{"formula": "Hf₀.₅Zr₀.₅O₂:Ti (Pca2₁, Ti on 6.25% of cation sites)", "case": "(001)-oriented film at +3% biaxial strain, single Hf₁₅Zr₁₅Ti₂O₆₄ special quasirandom structure", "xc": "r2SCAN+rVV10", "remark": "not checked against measurements", "mean static permittivity (at fixed strain)": 29.9, "static permittivity normal to the film (at fixed strain)": 31.0, "mean optical permittivity": 4.95, "static permittivity along the long axis a (at fixed strain)": 21.8, "static permittivity along b (at fixed strain)": 36.9, "static permittivity along the polar axis c (at fixed strain)": 31.0}
{"formula": "Ge-doped m-Hf₀.₅Zr₀.₅O₂ (P21/c), 6.25 cat% Ge", "case": "in-plane lattice fixed to the polar phase's (001) plane at +2% biaxial strain, most stable orientation of this phase, one Hf₁₅Zr₁₅Ge₂O₆₄ special quasirandom structure", "xc": "DFT (PBEsol)", "remark": "not checked against measurements", "mean static permittivity (at fixed strain)": 19.6, "static permittivity normal to the film (at fixed strain, with its long axis in the film's plane and its twofold axis in the film's plane)": 22.2, "mean optical permittivity": 5.09, "lowest principal static permittivity (at fixed strain)": 16.8, "middle principal static permittivity (at fixed strain)": 19.9, "highest principal static permittivity (at fixed strain)": 22.2}
{"formula": "tetragonal-phase Hf₀.₅Zr₀.₅O₂ with space group P42/nmc", "case": "in-plane lattice fixed to the polar phase's (001) plane at +1% biaxial strain, most stable orientation of this phase, one Hf₁₆Zr₁₆O₆₄ special quasirandom structure", "xc": "r2SCAN meta-GGA", "remark": "the same calculation in r2SCAN+rVV10 missed its lab check; functionals disagree widely", "mean static permittivity (at fixed strain)": 129.8, "static permittivity normal to the film (at fixed strain, with its fourfold axis in the film's plane)": 176.4, "lowest principal static permittivity (at fixed strain)": 17.2, "middle principal static permittivity (at fixed strain)": 172.7, "highest principal static permittivity (at fixed strain)": 199.5}
{"formula": "P42/nmc-phase ZrO₂ with 3.12% Y and 3.12% Sc cation substitution, compensated by vacancies on 1.56% of the O sites", "case": "zero stress, one Zr₃₀YScO₆₃ special quasirandom structure (SQS)", "xc": "r2SCAN meta-GGA", "remark": "the same calculation in r2SCAN+rVV10 missed its lab check", "mean static permittivity (at fixed strain)": 51.1, "lowest principal static permittivity (at fixed strain)": 19.5, "middle principal static permittivity (at fixed strain)": 63.3, "highest principal static permittivity (at fixed strain)": 70.7}
{"formula": "tetragonal (P42/nmc) HfO₂ with uncompensated O vacancies on 1.56% of the O sites", "case": "epitaxially constrained to the polar phase's -2% biaxially strained (001) plane, in its own most stable orientation, Hf₃₂O₆₃ cell", "xc": "DFT (PBEsol)", "remark": "the same calculation in r2SCAN+rVV10 missed its lab check; functionals disagree widely", "mean static permittivity (at fixed strain)": 80.3, "static permittivity normal to the film (at fixed strain, with its fourfold axis along the film's normal)": 17.8, "lowest principal static permittivity (at fixed strain)": 17.8, "middle principal static permittivity (at fixed strain)": 88.5, "highest principal static permittivity (at fixed strain)": 134.6}
{"formula": "monoclinic P21/c HfO₂ with 18.8% cation-site La doping and 4.69% of O sites vacant for charge compensation", "case": "zero stress, one Hf₂₆La₆O₆₁ special quasirandom structure (SQS)", "xc": "HSE06 hybrid DFT", "mean static permittivity (at fixed strain)": 18.6, "lowest principal static permittivity (at fixed strain)": 16.6, "middle principal static permittivity (at fixed strain)": 18.7, "highest principal static permittivity (at fixed strain)": 20.5}
{"formula": "LaAlO₃ (perovskite)", "case": "(110) film at -2% biaxial strain, space group Imma, pseudocubic axes a ≤ b, single domain at 0 K and fixed strain", "xc": "r2SCAN+rVV10 with PBEsol's Born charges and ε∞", "remark": "not checked against measurements", "mean static permittivity": 22.9, "static permittivity normal to the film": 24.5, "static permittivity along a": 23.6, "static permittivity along b": 23.6, "static permittivity along c": 21.6}
{"formula": "monoclinic (P21/c) ZrO2 with Y on 6.25% of the cation sites and compensating vacancies on 1.56% of the O sites", "case": "clamped to the polar phase's (001) plane at -1% biaxial strain, in its own lowest orientation, one quasi-random Zr30Y2O63 cell", "xc": "r2SCAN+rVV10", "remark": "not checked against measurements", "mean static permittivity (at fixed strain)": 18.8, "static permittivity normal to the film (at fixed strain, with its long axis along the film's normal and its twofold axis in the film's plane)": 16.2, "mean optical permittivity": 4.81, "lowest principal static permittivity (at fixed strain)": 15.9, "middle principal static permittivity (at fixed strain)": 19.8, "highest principal static permittivity (at fixed strain)": 20.6}
{"formula": "tetragonal (P42/nmc) ZrO2 with Gd on 12.5% of the cation sites and compensating vacancies on 3.12% of the O sites", "case": "clamped to the polar phase's (111) plane at +2% biaxial strain, in its own lowest orientation, one quasi-random Zr28Gd4O62 cell", "xc": "r2SCAN+rVV10", "remark": "this method missed its lab check; the tetragonal cell is distorted, and is tetragonal only on average", "mean static permittivity (at fixed strain)": 36.1, "static permittivity normal to the film (at fixed strain, with its fourfold axis at about 55° to the film's normal)": 26.0, "lowest principal static permittivity (at fixed strain)": 24.4, "middle principal static permittivity (at fixed strain)": 32.3, "highest principal static permittivity (at fixed strain)": 51.6}
{"formula": "tetragonal (P42/nmc) Hf0.5Zr0.5O2 with Fe on 18.8% of the cation sites and compensating vacancies on 4.69% of the O sites", "case": "stress-free, one quasi-random Hf13Zr13Fe6O61 cell", "xc": "DFT (PBEsol)", "remark": "the same calculation in r2SCAN+rVV10 missed its lab check; the tetragonal cell is distorted, and is tetragonal only on average; the gap is narrow, which makes responses unsure", "mean static permittivity (at fixed strain)": 33.8, "lowest principal static permittivity (at fixed strain)": 24.8, "middle principal static permittivity (at fixed strain)": 34.1, "highest principal static permittivity (at fixed strain)": 42.6}
{"formula": "anatase TiO₂ co-doped with 1 Al on Ti and 1 F on O sites per 16 formula units", "case": "lowest arrangement found, stress-free, space group Pm, the ideal anatase cell's axes a ≤ b, single domain at 0 K and fixed strain", "xc": "DFT-LDA", "remark": "the same calculation in r2SCAN+rVV10 missed its lab check", "mean static permittivity": 39.0, "static permittivity along a": 45.8, "static permittivity along b": 46.7, "static permittivity along c": 24.6}
{"formula": "Pca2₁ ZrO₂ with 12.5% Fe on cation sites, compensated by vacancies on 3.12% of O sites", "case": "zero stress, one Zr₂₈Fe₄O₆₂ special quasirandom structure (SQS)", "xc": "HSE06 hybrid DFT", "remark": "the polar phase is strongly distorted", "mean static permittivity (at fixed strain)": 26.7, "static permittivity along the long axis a (at fixed strain)": 21.1, "static permittivity along b (at fixed strain)": 27.2, "static permittivity along the polar axis c (at fixed strain)": 31.7}
{"formula": "ZrO₂ in the monoclinic P21/c phase, La substituting on 12.5% of cation sites and F on 6.25% of anion sites", "case": "zero stress, one Zr₂₈La₄O₆₀F₄ special quasirandom structure (SQS)", "xc": "r2SCAN meta-GGA", "mean static permittivity (at fixed strain)": 21.2, "lowest principal static permittivity (at fixed strain)": 19.0, "middle principal static permittivity (at fixed strain)": 21.0, "highest principal static permittivity (at fixed strain)": 23.6}
{"formula": "monoclinic P21/c ZrO₂ with 6.25% cation-site Al doping and 1.56% of O sites vacant for charge compensation", "case": "in-plane lattice fixed to the polar phase's (001) plane at +1% biaxial strain, most stable orientation of this phase, one Zr₃₀Al₂O₆₃ special quasirandom structure", "xc": "DFT-LDA", "remark": "not checked against measurements", "mean static permittivity (at fixed strain)": 18.6, "static permittivity normal to the film (at fixed strain, with its long axis in the film's plane and its twofold axis in the film's plane)": 21.4, "mean optical permittivity": 5.15, "lowest principal static permittivity (at fixed strain)": 15.7, "middle principal static permittivity (at fixed strain)": 18.6, "highest principal static permittivity (at fixed strain)": 21.4}
{"formula": "P42/nmc tetragonal HfO₂:(Sc,H), Sc on 3.12% of cation sites, H on 1.56% of anion sites", "case": "zero stress, one Hf₃₁ScO₆₃H special quasirandom structure (SQS)", "xc": "DFT (PBEsol)", "remark": "the same calculation in r2SCAN+rVV10 missed its lab check; functionals disagree widely", "mean static permittivity (at fixed strain)": 83.1, "lowest principal static permittivity (at fixed strain)": 18.3, "middle principal static permittivity (at fixed strain)": 113.5, "highest principal static permittivity (at fixed strain)": 117.6}
{"formula": "Pca2₁ Hf₀.₅Zr₀.₅O₂ with 6.25% Er on cation sites, compensated by vacancies on 1.56% of O sites", "case": "(111)-oriented film at 0% biaxial strain, single Hf₁₅Zr₁₅Er₂O₆₃ special quasirandom structure", "xc": "r2SCAN meta-GGA", "remark": "not checked against measurements", "mean static permittivity (at fixed strain)": 23.5, "static permittivity normal to the film (at fixed strain)": 23.2, "mean optical permittivity": 4.80, "static permittivity along the long axis a (at fixed strain)": 20.3, "static permittivity along b (at fixed strain)": 25.0, "static permittivity along the polar axis c (at fixed strain)": 25.3}
{"formula": "t-phase HfO₂ (space group P42/nmc) with 3.12 cation% Te", "case": "zero stress, one Hf₃₁TeO₆₄ special quasirandom structure (SQS)", "xc": "r2SCAN+rVV10", "remark": "this method missed its lab check; the tetragonal cell is distorted, and is tetragonal only on average; the cell is held, and may deform if free; linear only in small fields; functionals disagree widely; the atoms moved further after the cell was relaxed, which leaves some stress", "mean static permittivity (at fixed strain)": 57.3, "lowest principal static permittivity (at fixed strain)": 19.3, "middle principal static permittivity (at fixed strain)": 66.5, "highest principal static permittivity (at fixed strain)": 86.0}
{"formula": "monoclinic (P21/c) HfO2 with Y on 3.12% of the cation sites and Nb on 3.12% of the cation sites", "case": "stress-free, one quasi-random Hf30YNbO64 cell", "xc": "r2SCAN meta-GGA", "mean static permittivity (at fixed strain)": 18.1, "lowest principal static permittivity (at fixed strain)": 14.8, "middle principal static permittivity (at fixed strain)": 18.8, "highest principal static permittivity (at fixed strain)": 20.7}
{"formula": "anatase TiO2 with 2 In for Ti and 2 interstitial Li in 8 formula units", "case": "lowest arrangement found, stress-free, space group P1, the ideal anatase cell's axes a ≤ b, single domain at 0 K and fixed strain", "xc": "r2SCAN+rVV10 with PBEsol's Born charges and ε∞", "remark": "this method missed its lab check", "mean static permittivity": 27.1, "static permittivity along a": 36.8, "static permittivity along b": 24.2, "static permittivity along c": 20.4}
{"formula": "HfO₂ in the monoclinic P21/c phase, La substituting on 3.12% of cation sites and F on 1.56% of anion sites", "case": "zero stress, one Hf₃₁LaO₆₃F special quasirandom structure (SQS)", "xc": "HSE06 hybrid DFT", "mean static permittivity (at fixed strain)": 17.3, "lowest principal static permittivity (at fixed strain)": 14.6, "middle principal static permittivity (at fixed strain)": 17.8, "highest principal static permittivity (at fixed strain)": 19.4}
{"formula": "a (101) superlattice of rutile TiO2 and SiO2", "case": "2 and 1 cation planes in turn, stress-free, space group P21/c, the ideal rutile cell's axes, single domain at 0 K and fixed strain", "xc": "DFT-LDA", "remark": "the same calculation in r2SCAN+rVV10 missed its lab check; undoped rutile TiO2 comes out much too soft", "mean static permittivity": 36.8, "static permittivity normal to the layers": 35.5, "static permittivity along a": 32.3, "static permittivity along b": 44.4, "static permittivity along c": 33.6}
{"formula": "P42/nmc tetragonal HfO₂ containing 3.12% scandium and 3.12% tantalum on the metal sites", "case": "zero stress, one Hf₃₀ScTaO₆₄ special quasirandom structure (SQS)", "xc": "DFT-LDA", "remark": "the same calculation in r2SCAN+rVV10 missed its lab check; the cell is held, and may deform if free; linear only in small fields; functionals disagree widely", "mean static permittivity (at fixed strain)": 69.6, "lowest principal static permittivity (at fixed strain)": 18.5, "middle principal static permittivity (at fixed strain)": 93.1, "highest principal static permittivity (at fixed strain)": 97.2}
{"formula": "polar orthorhombic (Pca21) ZrO2 with La on 6.25% of the cation sites and compensating vacancies on 1.56% of the O sites, with the dopants filling adjacent cation planes in turn, normal to the polar phase's c axis", "case": "stress-free, Zr30La2O63 cell", "xc": "r2SCAN+rVV10", "mean static permittivity (at fixed strain)": 26.4, "static permittivity along the long axis a (at fixed strain)": 23.3, "static permittivity along b (at fixed strain)": 27.1, "static permittivity along the polar axis c (at fixed strain)": 28.7}
{"formula": "monoclinic (P21/c) Hf0.5Zr0.5O2 with Sc on 6.25% of the cation sites and compensating vacancies on 1.56% of the O sites", "case": "clamped to the polar phase's (111) plane at -2% biaxial strain, in its own lowest orientation, one quasi-random Hf15Zr15Sc2O63 cell", "xc": "r2SCAN+rVV10", "remark": "not checked against measurements; the monoclinic phase is strongly distorted", "mean static permittivity (at fixed strain)": 22.0, "static permittivity normal to the film (at fixed strain, with its long axis at about 55° to the film's normal, its twofold axis at about 55° to the film's normal and the normal within its acute angle)": 21.6, "mean optical permittivity": 4.71, "lowest principal static permittivity (at fixed strain)": 16.8, "middle principal static permittivity (at fixed strain)": 21.6, "highest principal static permittivity (at fixed strain)": 27.6}
{"formula": "t-phase Hf₀.₅Zr₀.₅O₂ (space group P42/nmc) with 6.25 cation% Si", "case": "in-plane lattice fixed to the polar phase's (111) plane at 0% biaxial strain, most stable orientation of this phase, one Hf₁₅Zr₁₅Si₂O₆₄ special quasirandom structure", "xc": "DFT (PBEsol)", "remark": "the same calculation in r2SCAN+rVV10 missed its lab check; the tetragonal cell is distorted, and is tetragonal only on average", "mean static permittivity (at fixed strain)": 34.9, "static permittivity normal to the film (at fixed strain, with its fourfold axis at about 55° to the film's normal)": 35.7, "lowest principal static permittivity (at fixed strain)": 19.5, "middle principal static permittivity (at fixed strain)": 41.5, "highest principal static permittivity (at fixed strain)": 43.8}
{"formula": "tetragonal-phase HfO₂ with space group P42/nmc", "case": "pinned to the (101) surface mesh of the polar phase at -2% biaxial strain, own lowest-energy film orientation", "xc": "DFT-LDA", "remark": "the same calculation in r2SCAN+rVV10 missed its lab check", "mean static permittivity (at fixed strain)": 41.6, "static permittivity normal to the film (at fixed strain, with its fourfold axis at about 45° to the film's normal)": 43.4, "lowest principal static permittivity (at fixed strain)": 17.7, "middle principal static permittivity (at fixed strain)": 46.3, "highest principal static permittivity (at fixed strain)": 60.8}
{"formula": "t-phase HfO₂ (P42/nmc) with 6.25% Sc (cation-site basis) and 1.56% compensating O vacancies (O-site basis)", "case": "in-plane lattice fixed to the polar phase's (001) plane at -1% biaxial strain, most stable orientation of this phase, one Hf₃₀Sc₂O₆₃ special quasirandom structure", "xc": "DFT-LDA", "remark": "the same calculation in r2SCAN+rVV10 missed its lab check; functionals disagree widely", "mean static permittivity (at fixed strain)": 45.8, "static permittivity normal to the film (at fixed strain, with its fourfold axis in the film's plane)": 63.7, "lowest principal static permittivity (at fixed strain)": 19.1, "middle principal static permittivity (at fixed strain)": 52.1, "highest principal static permittivity (at fixed strain)": 66.1}
{"formula": "HfO₂:Zr (Pca2₁, Zr on 50% of cation sites)", "case": "zero stress, one Hf₁₆Zr₁₆O₆₄ special quasirandom structure (SQS)", "xc": "r2SCAN meta-GGA", "mean static permittivity (at fixed strain)": 23.6, "static permittivity along the long axis a (at fixed strain)": 20.5, "static permittivity along b (at fixed strain)": 25.8, "static permittivity along the polar axis c (at fixed strain)": 24.6}
{"formula": "Pca2₁ ZrO₂ with 3.12% Ba on cation sites, compensated by vacancies on 1.56% of O sites", "case": "(111)-oriented film at +1% biaxial strain, single Zr₃₁BaO₆₃ special quasirandom structure", "xc": "r2SCAN meta-GGA", "remark": "not checked against measurements", "mean static permittivity (at fixed strain)": 27.3, "static permittivity normal to the film (at fixed strain)": 26.7, "mean optical permittivity": 4.99, "static permittivity along the long axis a (at fixed strain)": 23.1, "static permittivity along b (at fixed strain)": 29.0, "static permittivity along the polar axis c (at fixed strain)": 30.0}
{"formula": "yttrium-doped monoclinic HfO₂, S.G. P21/c, 6.25% cation-site doping, O-site vacancies 1.56% compensating and 3.12% uncompensated", "case": "zero stress, one Hf₃₀Y₂O₆₁ special quasirandom structure (SQS)", "xc": "r2SCAN+rVV10", "remark": "not checked against measurements", "mean static permittivity (at fixed strain)": 17.6, "mean optical permittivity": 4.93, "lowest principal static permittivity (at fixed strain)": 14.8, "middle principal static permittivity (at fixed strain)": 18.3, "highest principal static permittivity (at fixed strain)": 19.5}
{"formula": "t-phase ZrO₂ (space group P42/nmc) with 6.25 cation% C", "case": "zero stress, one Zr₃₀C₂O₆₄ special quasirandom structure (SQS)", "xc": "DFT-LDA", "remark": "the same calculation in r2SCAN+rVV10 missed its lab check; the tetragonal cell is distorted, and is tetragonal only on average", "mean static permittivity (at fixed strain)": 29.1, "lowest principal static permittivity (at fixed strain)": 23.6, "middle principal static permittivity (at fixed strain)": 30.6, "highest principal static permittivity (at fixed strain)": 33.0}
{"formula": "rutile TiO₂ with 2 Ti replaced by Y and 1 oxygen vacancy in a supercell of 8 formula units", "case": "lowest arrangement found, (110) film clamped to the lattice of SnO2, space group Imm2, the ideal rutile cell's axes a ≤ b, single domain at 0 K and fixed strain", "xc": "DFT-LDA", "remark": "the same calculation in r2SCAN+rVV10 missed its lab check; for one orientation of the dopants; undoped rutile TiO2 comes out much too soft", "mean static permittivity": 46.3, "static permittivity normal to the film": 14.4, "static permittivity along a": 38.4, "static permittivity along b": 38.4, "static permittivity along c": 62.2}